Calculated properties

Calculations on Cd3SeTe2 (P-4m2) with GGA-PBEsol yield a cell volume per atom of 32.1 Å³ per atom.
Calculations on Cu2STe (P-4m2) (+1.6% biaxial strain parallel to (100)) with r2SCAN meta-GGA yield a cell volume per atom of 20.9 Å³ per atom.